Calculated properties

- amorphous InGaZnO4 (cooled at 270 K/ps), O atom (neighbours In at 2.05 Å (which has 5 O), In at 2.08 Å (6 O), In at 2.12 Å (6 O); 3.73 Å from the defect) at an O vacancy (charge 0; the missing O was bonded to 2 In and 1 Ga; nearest metals Ga at 1.1 Å, In at 2.0 Å, In at 3.0 Å, Zn at 3.2 Å and In at 3.6 Å): LAK on r²SCAN geometries (remark: such values missed their lab check; a learned potential made the glass; includes a lasting rearrangement of the glass) electric quadrupole coupling constant C_Q of the O-17 nucleus 3.54 MHz, EFG asymmetry parameter η 0.46